First-principles data

the study of doping limits (r²SCAN, against HSE06's band edges) run on magnesium beryllium telluride (MgBe₂Te₃) (Cmc2₁, #36) finished: EF − EV at the p-type doping limit = -0.45 eV, n-type pinning energy below the CBM = 1.08 eV
the study of doping limits (r²SCAN+rVV10, against HSE06's band edges) run on thallium strontium oxide (Tl₂SrO₂) (R-3m, #166) finished: EF − EV at the p-type doping limit = 0.50 eV, n-type pinning energy below the CBM = 0.06 eV, min(n-type doping limit below CBM, p-type doping limit above VBM) = 0.06 eV
the study of doping limits (r²SCAN+rVV10, against HSE06's band edges) run on germanium diselenide (P4₂/nmc, #137) finished: EF − EV at the p-type doping limit = -0.67 eV
the study of doping limits (r²SCAN+rVV10, against HSE06's band edges) run on barium thorium telluride (Ba₂ThTe₄) (I-42d, #122) finished: EF − EV at the p-type doping limit = 0.50 eV, n-type pinning energy below the CBM = 0.47 eV